DD-PBE0 on HSE06 geometries run on wurtzite GaN (P63mc), Pt on Ga's site, charge +1, spin 1, about Cs symmetry, nucleus: Ga with 4 N at 1.93 to 1.96 Å, 3.18 Å from the atom with the most spin, mean of 2 alike (remark: the ground state is unsure; the isotropic part lacks core polarization) finished: A_iso(⁶⁹Ga) = -3.04 MHz, ⁶⁹Ga anisotropic hyperfine parameter b (A∥ = a + 2b) = -1.16 MHz
PBEsol on HSE06 geometries run on beta-Ga2O3 (C2/m, no. 12), indium incorporated on the gallium sublattice paired with sulfur incorporated on the oxygen sublattice, charge +1, spin 1/2, on the O site with 3 Ga at a mean 1.91 Å and the Ga site with 6 O at a mean 2.00 Å, about C1 symmetry, nucleus: Ga with 3 O at 1.81 to 1.83 Å and 1 S at 2.23 Å, 2.23 Å from the atom with the most spin (remark: this charge is never the stable one; the isotropic part lacks core polarization) finished: A_iso(⁶⁹Ga) = -31.4 MHz, ⁶⁹Ga anisotropic hyperfine parameter b (A∥ = a + 2b) = -1.04 MHz
PBEsol on HSE06 geometries run on gallium arsenide GaAs, nitrogen incorporated on the arsenic sublattice paired with tin incorporated on the gallium sublattice, charge 0, spin 1/2, about C3v symmetry, nucleus: Ga with 4 As at 2.46 Å, 10.39 Å from the atom with the most spin, mean of 3 alike (remark: a mean over unlike nuclei or directions; the isotropic part lacks core polarization) finished: A_iso(⁶⁹Ga) = 49.1 MHz, ⁶⁹Ga anisotropic hyperfine parameter b (A∥ = a + 2b) = 1.11 MHz